* an extra Li atom in borosilicate glass with four B to 15 Si, charge 0, mean over cells' lowest sites: r²SCAN (remark: the glass is a bond-switching model; charge or spin leaves the guest in some cells) Bader charge of Li 0.92 e, net spin moment 1 μB